{"formula": "beta-Si3N4", "sg": "P63/m", "case": "Cr on Si's site, charge +1, spin 1/2, about Cs symmetry", "xc": "r2SCAN on HSE06 geometries", "N↑ − N↓ summed over all Cr atoms [electrons]": 1.11, "N↑ − N↓ summed over all N atoms [electrons]": -0.16, "N↑ − N↓ summed over all Si atoms [electrons]": 0.05}
{"formula": "bixbyite diindium trioxide", "sg": "Ia3̄", "case": "Cr on the In site, charge 0, spin 3/2, on the In site with 6 O at a mean 2.18 Å, about S6 symmetry", "xc": "HSE06", "N↑ − N↓ summed over all Cr atoms [electrons]": 2.92, "N↑ − N↓ summed over all In atoms [electrons]": 0.04, "N↑ − N↓ summed over all O atoms [electrons]": 0.05}
{"formula": "monoclinic hafnium(IV) oxide", "case": "Cr on the Hf site, charge -2, spin 2, about C1 symmetry", "xc": "HSE06", "N↑ − N↓ summed over all Cr atoms [electrons]": 3.71, "N↑ − N↓ summed over all Hf atoms [electrons]": 0.04, "N↑ − N↓ summed over all O atoms [electrons]": 0.24}